DFT results

## aqueous cleavage of the Si-O bond of Si(CH=CH2)(OH)2-OSiH3 (a cluster model of a low-k film or a silane's monolayer) by HF with H3O⁺, associative mechanism, not the lowest pathway located, 3 additional explicit waters, preformed etchant complex at 1 mol/L
ωB97M-V/C-PCM//B3LYP-D4 results
remark: this method missed its lab check
Gibbs energy barrier at 25 °C (largest rise from the reactants or any minimum reached first): 70.9 kJ/mol